Computed values

| crystal | space group | case | functional | result |
|---|---|---|---|---|
| spinel Ge2SiN4 | - | +2% biaxial strain in the (111) plane | TASK | computed smallest direct gap 2.528 eV |
| Ga3ZnZr3Ge2 | P-62m | - | OFR2 | density of states within about 0.2 eV of the Fermi level 0.560 states/eV per atom |
| CuMgP | P63mc | - | r2SCAN | volume 14.8 Å³/atom |
| Na2CuSbS4 | I-42m | - | r2SCAN | volume 24.3 Å³/atom |